Computed values

According to ωB97M(2) with measured sublimation enthalpies, the reaction Rh(CH2CHCH2)3(g) + 6 chd(g) → Rh(s) + 6 C6H6(g) + 3 CH3CHCH2(g) + 9/2 H2(g) (chd: 1,3-cyclohexadiene) (remark: the same calculation in ωB97M-V missed its lab check) has a reaction enthalpy ΔH at T = 298 K of -3.27 eV.
According to CCSD(T) with measured sublimation enthalpies, the reaction Ru(cymene)(tmm)(g) + 7/2 chd(g) → Ru(s) + 35/6 C6H6(g) + 13/2 H2(g) (chd: 1,3-cyclohexadiene, cymene: p-cymene, tmm: trimethylenemethane) has a reaction enthalpy ΔH at T = 298 K of -0.28 eV.
According to ωB97M(2) with measured sublimation enthalpies, the reaction Mo(PhEt)2(g) + 22 CH3CH2OH(g) → Mo(s) + 22 CH3CHO(g) + 16 CH4(g) (PhEt: ethylbenzene) (remark: the same calculation in ωB97M-V missed its lab check) has a reaction enthalpy ΔH at T = 298 K of 1.60 eV.
According to ωB97M(2) with measured sublimation enthalpies, the reaction Ir(acac)3(g) + 3/2 Si2H6(g) → Ir(s) + 3 SiH3OC(CH3)(CHC(CH3)(O))(g) (acac: acetylacetonate) (remark: the same calculation in ωB97M-V missed its lab check) has a reaction enthalpy ΔH at T = 298 K of -1.46 eV.
According to ωB97M-V with measured sublimation enthalpies and rev-vdW-DF2's formation energy of the solid, the reaction Ti(N(CH3)2)3Cp(g) + 3 Al(CH3)3(g) → Al3Ti(s) + 3 CH3NCH2(g) + 7 C2H4(g) + 7/2 H2(g) (remark: this method missed its lab check) has a reaction enthalpy ΔH at T = 298 K of 8.00 eV.
At the ωB97M(2) with measured sublimation enthalpies and rev-vdW-DF2's formation energy of the solid level, CoSi2(s) formation via Co(CO)4(g) + 2/3 Si3H8(g) → CoSi2(s) + 4 CO(g) + 8/3 H2(g) (remark: the same calculation in ωB97M-V missed its lab check) shows a reaction enthalpy ΔH at T = 298 K of 0.95 eV.
According to ωB97M-V with measured sublimation enthalpies and rev-vdW-DF2's formation energy of the solid, the reaction 2 Co(EtCp)2(g) + 9/2 [Al(N(CH3)2)3]2(g) + 49/2 H2(g) → Co2Al9(s) + 27 CH3NCH2(g) + 28 CH4(g) (remark: this method missed its lab check) has a reaction enthalpy ΔH at T = 298 K of 16.72 eV.
At the CCSD(T) with measured sublimation enthalpies and rev-vdW-DF2's formation energy of the solid level, the reaction Ir(C2H4)2Cp(g) + 3/2 Al(CH3)2Cl(g) → IrAl(s) + 1/2 AlCl3(g) + CpH(g) + 2 C2H4(g) + 3/2 C2H2(g) + 5/2 H2(g) shows a reaction enthalpy ΔH at T = 298 K of 2.86 eV.
At the CCSD(T) with measured sublimation enthalpies and rev-vdW-DF2's formation energy of the solid level, the reaction RuH2(PF3)4(gas) + 6 Al(C2H5)3(gas) ⟶ RuAl6(solid) + 4 PF3(gas) + 18 C2H4(gas) + 10 H2(gas) shows a reaction enthalpy ΔH at T = 298 K of 13.75 eV.